r2SCAN gives the point defect Va_C⁰ in Zr₄Al₃C₆ (No. 194) (2a position, fractional coordinates 0, 0, 0, carbon-rich environment) a formation energy E_f of 1.6 eV. r2SCAN predicts that a neutral Zn vacancy in NiZnSn (F-43m) (Zn-rich) (remark: ends as Ni on Zn's site beside a vacancy of Ni) has a formation energy E_f of 1.1 eV. r2SCAN gives the point defect Va_V⁰ in C40 vanadium disilicide (vanadium-rich environment) a formation energy E_f of 3.3 eV. r2SCAN gives a neutral Zn vacancy in Zn2Sc2O5 (R3m) (site 3a at 0 0 0, Zn-rich) a formation energy E_f of 6.3 eV. r2SCAN predicts that a neutral Be vacancy in zinc-blende BeSe (F-43m) (Be-rich) has a formation energy E_f of 4.0 eV. r2SCAN+rVV10 predicts that the point defect Va_Zn⁰ in ZnIn₂SnAs₄ (No. 121) (zinc-rich environment) has a formation energy E_f of 2.4 eV. r2SCAN gives a neutral F vacancy in NH4BPO4F (P213) (F-rich) a formation energy E_f of 6.5 eV. r2SCAN gives the point defect Va_Nb⁰ in A15 Nb₃Ir (niobium-rich environment) a formation energy E_f of 3.2 eV. r2SCAN predicts that the point defect Va_Cu⁰ in BaCu₂P₄ (No. 70) (copper-rich environment) has a formation energy E_f of 0.7 eV. r2SCAN gives the point defect Va_B⁰ in Al₂B₂₄C (No. 34) (B-rich chemical potential, lattice site 4c, frac. coords. [0.08, 0.33, 0.66]) (remark: Another defect let the crystal relax to a form that is 3 meV per atom lower, so the crystal may be unstable, though in a metal so small a gain may come from the sampling of k-points) a formation energy E_f of -3.8 eV. r2SCAN+U gives a neutral Mn vacancy in Mn2VF6 (P42/mnm) (Mn-rich) a formation energy E_f of 2.4 eV. r2SCAN predicts that the point defect Va_S⁰ in magnesium sulfate (No. 63) (sulfur-rich environment) has a formation energy E_f of 9.9 eV. r2SCAN gives the point defect Va_V⁰ in A15 V₃Ir (No. 223) (vanadium-rich environment) a formation energy E_f of 3.4 eV. r2SCAN predicts that the point defect Va_Y⁰ in Ba₂YAg₅S₆ (No. 12) (yttrium-rich environment) has a formation energy E_f of 8.1 eV. r2SCAN+rVV10 predicts that a neutral Si vacancy in BiSiTe3 (P-31m) (Si-rich) has a formation energy E_f of 1.9 eV. r2SCAN gives a neutral Ba vacancy in BaZnO2 (P3121) (Ba-rich) a formation energy E_f of 8.1 eV. r2SCAN predicts that a neutral In vacancy in LaInO3 (P63cm) (In-rich) has a formation energy E_f of 7.9 eV. r2SCAN gives the point defect Va_Hf⁰ in Hf₅TaC₆ (No. 12) (2a position, fractional coordinates 0, 0, 0, hafnium-rich environment) a formation energy E_f of 8.1 eV. r2SCAN predicts that a neutral C vacancy in Sc3GaC (Pm-3m) (C-rich) has a formation energy E_f of 2.3 eV. r2SCAN gives a neutral Ni vacancy in Nb7Ni6 (R-3m) (Ni-rich) a formation energy E_f of 2.4 eV. r2SCAN gives the point defect Va_Na⁰ in alpha-sodium monouranate (sodium-rich environment) a formation energy E_f of 4.5 eV. r2SCAN predicts that the point defect Va_Cr⁰ in ScCr₆Ge₆ (No. 38) (Cr-rich chemical potential, lattice site 4c, frac. coords. [0.25, 0, 0.48]) has a formation energy E_f of 0.6 eV. r2SCAN+rVV10 gives the point defect Va_H⁰ in C₂₀H₂₄CuN₁₈O₈ (No. 2) (Wyckoff position 2i (0.43, 0.81, 0.41), H-rich limit) a formation energy E_f of 1.7 eV. r2SCAN gives a neutral Sc vacancy in ScAlN2 (Pmc21) (Sc-rich) a formation energy E_f of 9.9 eV. r2SCAN predicts that the point defect Va_O⁰ in BaHo₂PdO₅ (No. 127) (8k position, fractional coordinates 0.36, 0.86, 0.26, O-rich chemical potentials) has a formation energy E_f of 4.0 eV. r2SCAN gives the point defect Va_Sc⁰ in discandium carbide (No. 164) (scandium-rich environment) a formation energy E_f of 3.9 eV. r2SCAN+U predicts that the point defect Va_O⁰ in TaVO₄ (No. 109) (8b site (0, 0.3, 0.48), under O-rich conditions) has a formation energy E_f of 6.1 eV. r2SCAN predicts that the point defect Va_B⁰ in strontium tetraborate (No. 31) (4b site (0.25, 0.82, 1.0), under B-rich conditions) has a formation energy E_f of 9.7 eV. r2SCAN gives a neutral O vacancy in orthorhombic LaScO3 (Pnma) (site 4c at 0.47 0.25 0.6, O-rich) a formation energy E_f of 6.9 eV. r2SCAN gives the point defect Va_Ir⁰ in B2 IrGa (iridium-rich environment) a formation energy E_f of -0.3 eV. r2SCAN predicts that the point defect Va_Ni⁰ in SrNi₄Zn₈ (No. 139) (nickel-rich environment) has a formation energy E_f of 1.4 eV. r2SCAN gives a neutral Sn vacancy in cubic BaSnO3 (Pm-3m) (Sn-rich) a formation energy E_f of 10.5 eV.